Computed values

Formula & Symmetry & Theory & Remark & Alloy formation enthalpy from the Pm parent compounds CdHgZn₂S₄ and CdHgZn₂Se₄ [meV/atom] \\
\hline
ordered Cd₀.₂₅Hg₀.₂₅Zn₀.₅Se₀.₅S₀.₅ & Pm & PBEsol+D3 & doubtful: it includes the strain energy of another functional's geometry & 6.573 \\